First-principles data

initially bare (-111) surface of monoclinic ZrO2 with sulfur replacing 1.5 oxygen atoms per square nanometer, 1.33 nm² cell / r2SCAN+rVV10 (remark: from a provisional projection) / mean ICOHP per S–Zr bond, added S with 3 Zr neighbours: -3.44 eV / ICOBI_avg (S–Zr) for added S with 3 S–Zr bonds: 0.64